DFT results

crystal, symmetry, case, theory, result
TiCo, "Pm-3m, No. 221", -0.75% biaxial strain parallel to (001), r²SCAN, lowest optical phonon at the zone centre (negative if imaginary) 247.4 cm⁻¹
AlB2N2P, "P-6m2, No. 187", -, PET-OMat-S+D3(BJ) (machine-learned potential), lowest optical phonon at the zone centre (negative if imaginary) -538.4 cm⁻¹
delta-TiN, -, -2% [001] uniaxial strain, PBEsol, lowest optical phonon at the zone centre (negative if imaginary) 524.7 cm⁻¹
InAlN2, "P3m1, No. 156", under 1.5 GPa, PET-OMat-S (machine-learned potential), lowest optical phonon at the zone centre (negative if imaginary) 147.3 cm⁻¹
InAl3As4, "P-43m, No. 215", -, PBE, lowest optical phonon at the zone centre (negative if imaginary) 68.78 cm⁻¹; birefringence (extraordinary less ordinary index) 0.000
AgIr3Ni2, P3m1, -, PET-OMat-S (machine-learned potential), lowest optical phonon at the zone centre (negative if imaginary) 39.06 cm⁻¹
CdS, "P63mc, No. 186", same cell size and shape as CdSe, PBE, lowest optical phonon at the zone centre (negative if imaginary) 45.80 cm⁻¹
CdHg2SeTe2, "P3m1, No. 156", -, PBEsol, lowest optical phonon at the zone centre (negative if imaginary) 20.69 cm⁻¹
Ga6SbPS4, "C2/m, No. 12", -, PET-MAD-S 1.6 (machine-learned potential), lowest optical phonon at the zone centre (negative if imaginary) -37.28 cm⁻¹
YMn3Hf3Ge6, P6mm, -, PET-OMat-S (machine-learned potential), lowest optical phonon at the zone centre (negative if imaginary) 26.40 cm⁻¹
SiGe, "Imm2, No. 44", +1% biaxial strain parallel to (001), GFN1-xTB (tight binding), lowest optical phonon at the zone centre (negative if imaginary) 56.23 cm⁻¹
Bi5Sb3S12, Pm, -, PET-OMAD-S (machine-learned potential), lowest optical phonon at the zone centre (negative if imaginary) 23.09 cm⁻¹